When Gd₃AlO (gadolinium aluminum oxide) (space group Pm-3m, No. 221) is calculated with r²SCAN+rVV10, the compression modulus is 87 GPa.
When CaMn2As2 (space group P-3m1) is calculated with Boltzmann equation in r²SCAN (remark: without scattering by spins), the highest-to-lowest directional ratio of lattice thermal conductivity κl at room temperature obtained by solving the BTE with r2SCAN force constants is 1.44, the lowest principal lattice thermal conductivity at room temperature from the phonon Boltzmann equation with r2SCAN force constants is 5.41 W m-1 K-1 and the avg. lattice thermal conductivity (LTC) at room temperature with the r2SCAN meta-GGA is 7 W m-1 K-1.
When Ge₄Se₃S (space group P-1, No. 2) is calculated with HSE06 hybrid DFT, the theoretical minimum direct band gap is 1.45 eV.
We ran r2SCAN meta-GGA on the (103) surface of AgRuO4 (space group I41/a) and found that its work function φ is 5.26 eV.